Computed values

SevenNet-l3i5+D3(BJ) (machine-learned potential) gives MgGeN2 (space group No. 8) a min. optical phonon freq. at Γ (imag. as negative) of 138.2 cm^-1. SCAN0 predicts that beryllium magnesium selenide (BeMg3Se4) (space group No. 121) has a calculated VBM–CBM gap of 4.86 eV. MACE-MPA-0 (machine-learned potential) gives strontium calcium zinc silicide (SrCaZn2Si2) (space group No. 164) (remark: without LO-TO splitting) a highest phonon wavenumber at q = 0 (without LO–TO splitting) of 255 cm^-1. revTPSS gives barium ruthenium fluoride (BaRuF6) (space group No. 166) a total magnetic moment per atom of 0.25 μ_B/atom. RPA@r2SCAN predicts that intermetallic PtCu (space group No. 221) has a ΔEf of -0.11 eV atom⁻¹. r2SCAN predicts that magnesium zirconium oxide (Mg2Zr3O8) (space group No. 12) (remark: without LO-TO splitting) has a highest phonon wavenumber at q = 0 (without LO–TO splitting) of 667 cm^-1. AM05 predicts that HfNa2BaSe3S (space group No. 8) has a direction-averaged hole mass mh (harmonic mean) of 0.944 m₀. r2SCAN+D3(BJ)-ATM predicts that zirconium scandium gallium carbide (Zr6ScGa2C3) (space group No. 12) has a DOS within ~0.4 eV of EF of 0.726 states/eV per atom. r2SCAN+D4 gives GaAuCuBO4 (space group No. 82) a ΔEf of -1.33 eV atom⁻¹. HSE06 gives wurtzite MgSe a calculated minimum direct energy gap of 3.667 eV. Measurements on MgSe (zinc blende, F-43m) find a band gap of 4.05 eV (300 K). SG4 gives MnGaSi (space group I4/mmm) (+2% biaxial strain in the (001) plane) a volume of 13.5 Å^3/atom. PET-OMat-S (machine-learned potential) gives LiLaSTe (space group No. 166) an elastic stiffness constant C44 of 20.89 GPa, a Poisson's ratio (Voigt–Reuss–Hill average) of 0.306, a polycrystalline longitudinal sound velocity of 3.761 km/s, a speed of sound (shear waves, polycrystal) of 1.989 km/s and a θD from elastic constants of 218.4 K. PBEsol predicts that Rb2GeSeTe (space group P21/m) (remark: doubtful) has a static dielectric constant κ of 11.5. r2SCAN+SOC predicts that intermetallic Mn2FeRu (space group No. 25) (P = 4 GPa) has a DOS within ~0.2 eV of EF of 1.092 states/eV per atom. MACE-MPA-0 (machine-learned potential) predicts that Cd2ZnSSe2 (space group Imm2) has a volume of 26.5 Å^3/atom. PET-OMat-S+D3(BJ) (machine-learned potential) predicts that Bi7SbSe12 (space group No. 6) has a volume of 27.2 Å^3/atom. r2SCAN gives Be2Sn2P3As (space group C2) (-2.4% biaxial strain in the (001) plane) a strain energy of 11.93 meV atom⁻¹ and an average in-plane stress (σxx + σyy)/2 (tensile > 0) of -4.007 GPa. HSE06 predicts that intermetallic HfTiNbIn (space group No. 99) has a bulk modulus B0 of 117 GPa. HSEsol+SOC gives BiSn3SbSe6 (space group No. 149) (remark: doubtful: the cell and its end members may not have kept one structure) a mixing energy relative to Sn3Sb2Se6 and Sn3Bi2Se6 in the P-31m structure of 0.642 meV atom⁻¹. HSE06 gives PbZn3S2Te2 (space group R3m) (on the lattice of CdZn3S2Te2) a calculated minimum direct energy gap of 1.576 eV. HSE06 predicts that MoTiSi2C4 (space group No. 156) (P = 8 GPa) has a volume of 11.2 Å^3/atom. PET-OMat-S (machine-learned potential) predicts that TiSiCSn (space group R3m) (remark: without LO-TO splitting) has a highest phonon wavenumber at q = 0 (without LO–TO splitting) of 825 cm^-1. PBEsol gives lead oxide (Pb2O3) (space group No. 14) (P = 4 GPa) (remark: without LO-TO splitting) a highest phonon wavenumber at q = 0 (without LO–TO splitting) of 572 cm^-1. r2SCAN+D3(BJ)-ATM+SOC predicts that intermetallic VRh2Pt (space group No. 40) has a DOS within ~0.2 eV of EF of 0.736 states/eV per atom. r2SCAN+rVV10 predicts that ordered SnSe1.5Te0.5 (space group No. 156) has a volume of 27.9 Å^3/atom. HSE06 gives Ga6N5P (space group P31m) (on the lattice of Al6N5P) a calculated VBM–CBM gap of 3.01 eV. MACE-MPA-0+D3(BJ) (machine-learned potential) gives barium lead hafnium oxide (BaPbHf2O6) (space group No. 44) a ΔEf of -3.21 eV atom⁻¹. HSE06 predicts that ordered ScP0.25Sb0.75 (space group No. 65) has a bulk modulus B0 of 78 GPa. r2SCAN predicts that gold indium antimonide (AuInSb) (space group No. 129) has a unit-cell edge length a of 4.747 Å, a c-axis lattice parameter of 6.673 Å, a ρ_calc of 9.575 g/cm3 and a mean NN distance of 2.884 Å. HSE06 gives lead cadmium tin selenide (PbCdSn2Se4) (space group No. 10) (ε_[100] = -1.5%, uniaxial) a calculated VBM–CBM gap of 0.00 eV. SCAN gives KBaP (space group F-43m) a ΔEf of -0.86 eV atom⁻¹. PBEsol predicts that GaAuBi2 (space group R3m) has an elastic stiffness constant C13 of 47.11 GPa, an elastic stiffness constant C33 of 67.47 GPa, an elastic stiffness constant C44 of 4.57 GPa, a Poisson's ratio (Voigt–Reuss–Hill average) of 0.467, a polycrystalline longitudinal sound velocity of 2.369 km/s and a speed of sound (shear waves, polycrystal) of 0.588 km/s.